{"compound": "monoclinic HfO2", "space_group": "P21/c", "system": "Sr on Hf's site next to a vacancy of O, on the O site with 3 Hf neighbours at a mean 2.08 Å, net spin 0 μB at charge 0 and 1 μB at charge -1", "method": "DD-r2SCAN", "remark": "the host also self-traps holes; such barriers missed their lab check, and real ones can be far lower", "ΔEb for h⁺ capture (Marcus), initial charge state -1 [eV]": 2.07}
{"compound": "4H-SiC", "space_group": "P63mc", "system": "N on C's site next to a vacancy of C, on the hexagonal site of C and the quasi-cubic site of C, net spin 0 μB at charge +1 and 1 μB at charge 0, in a metastable form at charge +1", "method": "DD-r2SCAN", "remark": "such barriers missed their lab check, and real ones can be far lower", "Marcus barrier for conduction-band electron capture by the +1 charge state [eV]": 0.59, "ΔEb for h⁺ capture (Marcus), initial charge state 0 [eV]": 0.58}
{"compound": "monoclinic ZrO2", "system": "arsenic incorporated on the oxygen sublattice, O site, CN = 3 (Zr), d_avg = 2.09 Å, M = 1 μB (q = +2), 0 μB (q = +1)", "method": "HSE06", "remark": "it has rearranged away from the named sites; one charge is never the lowest (negative U); other motions may carry the capture; the host also self-traps holes; such barriers missed their lab check, and real ones can be far lower", "ΔEb for h⁺ capture (Marcus), initial charge state +1 [eV]": 0.81}
{"compound": "diamond cubic Si", "space_group": "Fd-3m", "system": "interstitial Si, net spin 1 μB at charge +1 and 0 μB at charge 0, in a metastable form at charge 0", "method": "DD-r2SCAN", "remark": "one charge is never the lowest (negative U); one vibration describes it poorly; such barriers missed their lab check, and real ones can be far lower", "Marcus barrier for conduction-band electron capture by the +1 charge state [eV]": 0.02, "ΔEb for h⁺ capture (Marcus), initial charge state 0 [eV]": 0.11}
{"compound": "bixbyite In2O3", "space_group": "Ia-3", "system": "Rh on In's site, on the In site with 6 O neighbours at a mean 2.18 Å, net spin 2 μB at charge +2 and 1 μB at charge +1", "method": "r²SCAN", "remark": "the carrier changes its orbital on the way; such barriers missed their lab check, and real ones can be far lower", "Marcus barrier for conduction-band electron capture by the +2 charge state [eV]": 0.50}
{"compound": "β-Ga2O3", "space_group": "C2/m", "system": "hydrogen in an interstitial position paired with an oxygen self-interstitial, spin-polarized, total moment 0 μB at charge state +1 and 1 μB at charge state 0", "method": "HSE06", "remark": "a lower electronic state was found; one charge is never the lowest (negative U); one vibration describes it poorly; the host also self-traps holes; from an extrapolated curve; such barriers missed their lab check, and real ones can be far lower", "ΔEb for h⁺ capture (Marcus), initial charge state 0 [eV]": 0.08}
{"compound": "rutile TiO2", "system": "chromium incorporated on the titanium sublattice, spin-polarized, total moment 0 μB at charge state +2 and 1 μB at charge state +1", "method": "DD-r2SCAN", "remark": "a lower electronic state was found; depends on the cell's size; such barriers missed their lab check, and real ones can be far lower", "Marcus barrier for conduction-band electron capture by the +2 charge state [eV]": 0.75}
{"compound": "alpha-quartz SiO2", "system": "nitrogen incorporated on the oxygen sublattice paired with lithium in an interstitial position, overall spin moment 1 μB when the defect charge is -1, 0 μB when it is -2, metastable arrangement when it is -1", "method": "HSE06", "remark": "one charge is never the lowest (negative U); the pair isn't bound at some charges; one vibration describes it poorly; from an extrapolated curve; such barriers missed their lab check, and real ones can be far lower", "Marcus barrier for conduction-band electron capture by the -1 charge state [eV]": 0.26, "ΔEb for h⁺ capture (Marcus), initial charge state -2 [eV]": 1.68}